| Formula | Symmetry | System | Method | Remark | 900 K Seebeck coefficient when doped to 1e+18 carriers per cubic centimeter [μV/K] | 900 K Seebeck coefficient when doped to 1e+19 carriers per cubic centimeter [μV/K] | 900 K Seebeck coefficient when doped to 1e+20 carriers per cubic centimeter [μV/K] | 900 K Seebeck coefficient when doped to 1e+21 carriers per cubic centimeter [μV/K] |
|---|---|---|---|---|---|---|---|---|
| SrAgScTe3 | P21/m | electrons | r2SCAN+SOC | The undoped crystal's own electrons and holes change the coefficient by 10 μV/K or more up to 10¹⁸ per cm³ at 600 K and up to 10¹⁹ at 900 K, and the second set's often at heavier doping and lower temperature too. Those values hang on the gap, and on giving electrons and holes the same relaxation time. r2SCAN usually makes a gap too narrow. HSE06 gives these bands a gap of 0.81 eV | -50 | -264 | -194 | -56 |